Computed values

With r2SCAN+rVV10, we obtain for interstitial Zr inside the layer in free-standing monolayer ZrNCl (β) (remark: the same atoms are lower as another defect; such values missed their lab check) a transition level above valence band (+1/0) of 1.64 eV, a transition level below conduction band (+1/0) of 0.55 eV and a transition level relative to the vacuum level (+1/0) of -5.31 eV.